## IrMgNiSc (F-43m)
r²SCAN results
states at Fermi level with spin-orbit coupling: 0.30 per eV per atom
cohesive energy with spin-orbit coupling: 4.74 eV/atom

## PdTh2 (I4/mcm)
r²SCAN results
states at Fermi level with spin-orbit coupling: 0.98 per eV per atom

## InLaPt (Pnma)
r²SCAN results
states at Fermi level with spin-orbit coupling: 0.49 per eV per atom

## Ag2Au6Sb (C2/m)
r²SCAN results
states at Fermi level with spin-orbit coupling: 0.36 per eV per atom